Simulation summary

Calculations on Na3AlAs2 (space group Ibam) with hybrid DFT (HSE06) yield a computed largest energy gap near the Fermi level of 1.633 eV and a computed energy of the lowest unoccupied state relative to the highest occupied state of 1.633 eV.
With DFT (PBEsol), we obtain for neutral antisite magnesium on the scandium sublattice (Mg_Sc) (8-fold site) in Mg5Sc3 (space group I4/mmm, no. 139) (32-atom simulation cell, Mg-rich chemical potentials) a defect formation enthalpy ΔHf of 0.29 eV.
Calculations on BaMgCu2Si2 (space group P-3m1) with DFT (PBEsol) yield an incompressibility of 74 GPa.
Calculations on Ge7Si (space group Pm) with hybrid DFT (HSE06) yield a computed largest energy gap near the Fermi level of 0.529 eV and a computed energy of the lowest unoccupied state relative to the highest occupied state of 0.529 eV.
With DFT-LDA, we obtain for a neutral Ga-on-Zn antisite (8-fold site) in Ca2Zn3InGa4 (space group P-4m2) (30-atom cell) a D(E) averaged from about 0.4 eV below to about 0.4 eV above EF of 0.288 states/eV per atom.
With hybrid DFT (HSE06), we obtain for the (0001) face of CrAl3 (space group P63/mmc, no. 194) (6.8 Å thick film) a computed bandgap energy of 0.00 eV.
With DFT (r2SCAN), we obtain for a neutral Nb-on-Na antisite (14-fold site) in Na3NbS2Se2 (space group Fmm2) (32-atom cell) a net spin magnetization integrated over the cell of 2 μB and a highest spin magnetic moment among all atomic sites of 1.005 μB.
Calculations on an aluminum-on-gallium substitution (Al_Ga) (site 1 of 3) in InGa5P6 (space group Pmm2, no. 25) (10% Al-doped) with AK13 yield a computed largest energy gap near the Fermi level of 2.291 eV and a computed energy of the lowest unoccupied state relative to the highest occupied state of 2.291 eV.